Crystal, Space group, Case, Method, RPA-corrected arsenic vacancy formation energy [eV]
Si3As, "P-3m1, no. 164", neutral As vacancy, r²SCAN+rVV10 with the RPA's correction, 3.36